Computed values

With MACE-MPA-0 (machine-learned potential), we obtain for trigonal Sc₃Ni₈In (P3m1) an elastic constant C44 of 45.26 GPa and a Poisson's ratio (Hill average) of 0.312.

Calculations on the (11-20) surface of Y2RhZn6 (P-3m1) (11.1 Å film) with r2SCAN yield a density of states within about 0.2 eV of the Fermi level of 0.581 states/eV per atom.

Calculations on the (11-20) surface of Ti4SiC2Sb (P-6m2) (7.8 Å film) with HSE06 yield a work function of 3.74 eV.

With r2SCAN, we obtain for rhombohedral Ca₄RhAu₃ (R3̄m) a density of states within about 0.4 eV of the Fermi level of 0.462 states/eV per atom.